Simulation summary

Within HSE06-D3(BJ)//r2SCAN+rVV10, the reaction OMe* + RuO4 → RuO4(OMe)* (bound by one of its O in the place of that OMe) on α-cristobalite SiO$_2$(101) with a surface OCH$_3$ density of 4.9 nm⁻² (cell footprint 1.63 nm²) (remark: r2SCAN+rVV10 missed its lab check on barriers) is found to have an activation energy from the adsorbed state of 1.46 eV and a transition-state energy referenced to the reactants at infinite separation of 0.97 eV.
The reaction Ge-H* + Hf(NMe2)4 → Ge-Hf(NMe2)3* + HNMe2 (Hf(NMe2)4 = tetrakis(dimethylamido)hafnium) on Si$_{0.5}$Ge$_{0.5}$(100):OH,H with OH on Si and H on Ge in each dimer, alternating sides along the row (cell footprint 1.22 nm²) was studied in HSE06-D3(BJ)//r2SCAN+rVV10 (remark: r2SCAN+rVV10 missed its lab check on barriers; one random arrangement of the alloy), where its activation energy from the adsorbed state equals 0.61 eV and its transition-state energy referenced to the reactants at infinite separation equals -0.54 eV.
The reaction [C5H14NSi]* + Ta(NtBu)(NMe2)3 → NMe2* + [C5H14NSi]Ta(NtBu)(NMe2)2* (Ta(NtBu)(NMe2)3 = (tert-butylimido)tris(dimethylamido)tantalum) at a full inhibitor layer of (dimethylamino)trimethylsilane (bound by SiMe3(NMe2) → SiC5H14N* + ½ H2; 1.9 per nm²) on clean (0001) surface of ruthenium (cell footprint 1.57 nm²) was studied in r2SCAN+rVV10 (remark: not checked against measurements; from a constrained structure, not a true saddle), where its activation energy from the adsorbed state equals 3.16 eV.
Within HSE06-D3(BJ)//r2SCAN+rVV10, the reaction Ru(tmm)(CO)3 → RuC7H6O3* (in which its C bonds to the surface's O; Ru(tmm)(CO)3 = tricarbonyl(trimethylenemethane)ruthenium) on bare amorphous Al$_2$O$_3$ surface (cell footprint 1.11 nm²) (remark: r2SCAN+rVV10 missed its lab check on barriers; one patch of a glass that a learned potential made; the adsorbed molecule has a nearly broken bond) is found to have an activation energy from the adsorbed state of 0.64 eV.
The reaction Ru(chd)(CO)2* + H2 → RuH(CO)2(chd·H)* on amorphous MoO3 with 4.1 OH per nm² (a model of molybdenum's native oxide), carrying the product of Ru(chd)(CO)3 → Ru(chd)(CO)2* + CO (cell footprint 1.46 nm²) was studied in HSE06-D3(BJ)//r2SCAN+rVV10 (remark: not checked against measurements; its electronic state is in doubt; one patch of a glass that a learned potential made; the precursor's own reaction is doubtful), where its activation energy from the adsorbed state equals 0.38 eV, its transition-state energy referenced to the reactants at infinite separation equals 0.28 eV and its E(adsorbed products) − E(separated reactants) equals -0.43 eV.
The reaction ZrCp(NMe2)3 → C11H22N3Zr* + H* (by C-H scission, with the H going to the surface's N; ZrCp(NMe2)3 = (cyclopentadienyl)tris(dimethylamido)zirconium) on clean TiN(100) (cell footprint 1.16 nm²) was studied in RPBE//r2SCAN+rVV10 (remark: r2SCAN+rVV10 missed its lab check on barriers; crowded by its periodic images), where its activation energy from the adsorbed state equals 1.36 eV and its transition-state energy referenced to the reactants at infinite separation equals 2.80 eV.
Within optB88-vdW//r2SCAN+rVV10, the reaction O-H* + MoF6 → O-MoF5* + HF (with that O pulled off the surface in the product's settled form) on (0001)-oriented wurtzite ZnO with a hydroxyl-terminated surface carrying 5.6 bridged OH groups/nm² (cell footprint 1.08 nm²) (remark: r2SCAN+rVV10 missed its lab check on barriers; includes a rearrangement of the surface; the polar slab has an unscreened field; the saddle may be that of another motion) is found to have an activation energy from the adsorbed state of 0.95 eV.
The reaction O-H* + Y(MeCp)3 → O-Y(MeCp)2* + MeCpH (Y(MeCp)3 = tris(methylcyclopentadienyl)yttrium) at a full inhibitor layer of butanethiol (bound by BuSH + OH* → C4H9S* + H2O; 3.3 per nm²) on amorphous HfO$_2$ surface bearing 6.7 OH groups per nm² (cell footprint 1.19 nm²) was studied in r2SCAN+rVV10 (remark: not checked against measurements; a spectator ligand has slipped on or left its metal; a surface atom is drawn up, over an unknown barrier; an unconfirmed saddle; crowded by its periodic images; one patch of a glass that a learned potential made), where its activation energy from the adsorbed state equals 2.22 eV.
Within rev-vdW-DF2//r2SCAN+rVV10, the reaction MoCl3(μ-O)* + H2 → MoHCl2(μ-O)* + HCl on Si(100)-(2×1), with one H on each dimer atom, carrying the product of MoOCl4 → MoOCl3* + Cl* (opening one of the surface's Si-Si bonds) (cell footprint 1.18 nm²) (remark: not checked against measurements; a lower path may exist; the precursor's own reaction is doubtful) is found to have an activation energy from the adsorbed state of 0.99 eV, a transition-state energy referenced to the reactants at infinite separation of 0.94 eV and a greatest barrier out of a local minimum on the reaction path of 1.24 eV.
Within optB88-vdW//r2SCAN+rVV10, the reaction HfCp2Me2 → C12H15Hf* + H* (by C-H scission; HfCp2Me2 = bis(cyclopentadienyl)dimethylhafnium) on bare Co(0001) (0.84 nm² cell) (remark: r2SCAN+rVV10 missed its lab check on barriers; crowded by its periodic images) is found to have an activation energy from the adsorbed state of 0.43 eV and a transition-state energy referenced to the reactants at infinite separation of -0.61 eV.
The reaction Cu(dmap)2 → Cu(dmap)* + dmap* (Cu(dmap)2 = bis(1-dimethylamino-2-propoxo)copper) on clean (111) surface of copper (cell footprint 1.48 nm²) was studied in r2SCAN+rVV10 (remark: this method missed its lab check on barriers; a higher saddle may lie on the way; a lower, reacted state exists), where its activation energy from the adsorbed state equals 0.47 eV.
The reaction Ru(dmpd)* + H2 → RuH(dmpd)* + H* (with that H on an atom that held the fragment) on β-Si3N4(0001) with 6.0 OH and 6.0 NH per nm², carrying the product of O-H* + Ru(dmpd)2 → O-Ru(dmpd)* + Hdmpd (cell footprint 1.50 nm²) was studied in r2SCAN+rVV10 (remark: not checked against measurements; the precursor's own reaction is doubtful; the slab has a lower form), where its activation energy from the adsorbed state equals 0.78 eV, its transition-state energy referenced to the reactants at infinite separation equals 0.48 eV and its E(adsorbed products) − E(separated reactants) equals 0.02 eV.